Th₂Se₅ [Pbcn, #60] by HSE06 → theoretical lowest direct bandgap 1.39 eV, theoretical E_gap with SO coupling 1.34 eV
rock-salt ZrC [Fm-3m], (100) surface by RPBE → E_ads(O) from RPBE -0.063 eV
CsCl-type ZrRu by r2SCAN → elongation of the equilibrium crystal habit 1, equilibrium crystal shape (ECS) flatness 1, relative area of the most exposed facet family in the Wulff construction 45 %, area-weighted mean surface energy from the Wulff construction 2.353 J m⁻², energy of formation for a particle 5 nanometres in size -0.406 eV per atom, Wadell sphericity of the Wulff polyhedron 0.97
BaRhAs [P2₁3, #198] by r2SCAN+rVV10 → shear modulus 24 GPa, Young modulus 67 GPa
Cs₂LiLuCl₆ [Fm3̄m, #225] by r2SCAN+U ΔSCF, scaled to measurement → estimated energy of the first Ce³⁺ 4f–5d absorption band 3.59 eV
MgNi₂Bi₄ [Cmcm, #63] by r2SCAN+rVV10 → theoretical bandgap energy 0.00 eV
Ba₃VO₆ [Cmc2₁, #36] by r2SCAN+U → shear modulus 19 GPa, Young modulus 50 GPa
Sr₆Nb₇O₂₁ [R3̄, #148], (213̄1) surface plane by r2SCAN → Ead (intact CH₄, r2SCAN) -0.24 eV
Pb3Bi2Po2S4 [R-3m], (0001) surface by r2SCAN+rVV10 → γ_surf 0.18 J m⁻²
LiCaN [Pnma, #62] by r2SCAN → shear modulus 43 GPa, Young modulus 109 GPa
Pb₃Bi₂S₆ [C2/m, #12] by r2SCAN → clamped-ion permittivity ε∞ computed with the r2SCAN functional 12.66
WMo [Cmmm, #65], (010) surface plane by RPBE → adsorption energy of intact N₂ (RPBE) -0.88 eV